{"compound": "ReRuIr4", "space_group": "#10", "method": "PBEsol", "mean bond length between the Re site and its 12 nearest neighbours [Å]": 2.687}
{"compound": "ZnNi3", "space_group": "#139", "method": "TM", "remark": "doubtful: it includes the strain energy of another functional's geometry", "formation energy from the elements [eV/atom]": -0.13}
{"compound": "TaVIr10", "space_group": "#44", "system": "+1.2% biaxial strain in the (001) plane", "method": "r2SCAN", "DOS within ~0.4 eV of E_F [states/eV per atom]": 0.864, "energy relative to the unstrained structure [meV/atom]": 8.098, "mean in-plane normal stress in the tension-positive convention [GPa]": 7.393}
{"compound": "Mg5Hg2Se7", "space_group": "#160", "method": "PBEsol", "electron band mass [m_0]": 0.09}
{"compound": "TiNBr", "space_group": "#166", "system": "+0.75% biaxial strain in the (0001) plane", "method": "PET-OMat-S+D3(BJ) (machine-learned potential)", "energy relative to the unstrained structure [meV/atom]": 1.148, "mean in-plane normal stress in the tension-positive convention [GPa]": 1.500}
{"compound": "Ni3Co4", "space_group": "#139", "method": "MACE-MPA-0 (machine-learned potential)", "cell volume per atom [Å³ per atom]": 11.1}
{"compound": "WOs2Ga", "space_group": "P4/mmm", "method": "PBEsol", "elastic stiffness constant C13 [GPa]": 281.0, "elastic stiffness constant C33 [GPa]": 375.9, "elastic stiffness constant C44 [GPa]": 168.4, "Poisson's ratio (Voigt–Reuss–Hill average)": 0.329, "longitudinal wave speed c_L in a polycrystal [km s⁻¹]": 5.064, "polycrystalline transverse sound velocity [km s⁻¹]": 2.554}
{"compound": "LaPdPtGe2", "space_group": "C2", "method": "HSE03", "remark": "doubtful: it includes the strain energy of another functional's geometry", "energy relative to the I-4m2 ordering [meV/atom]": 0.955}
{"compound": "BaNbSb2", "space_group": "#166", "method": "PBEsol", "DOS within ~0.2 eV of E_F [states/eV per atom]": 0.743, "mean Fermi speed [10⁵ m/s]": 2.983, "G_VRH [GPa]": 28.98, "polycrystalline Young's modulus (Hill) [GPa]": 75.16, "elastic stiffness constant C11 [GPa]": 93.82, "elastic stiffness constant C12 [GPa]": 29.73}
{"compound": "Cu2Al5", "space_group": "#166", "system": "-1.6% biaxial strain in the (0001) plane", "method": "PBEsol", "cell volume per atom [Å³ per atom]": 14.3}
{"compound": "SnGeSi", "space_group": "#164", "method": "SevenNet-l3i5 (machine-learned potential)", "cell volume per atom [Å³ per atom]": 25.9}
{"compound": "Ta4VB6", "space_group": "#65", "method": "LAK", "remark": "doubtful: it includes the strain energy of another functional's geometry", "formation energy from the elements [eV/atom]": -0.79}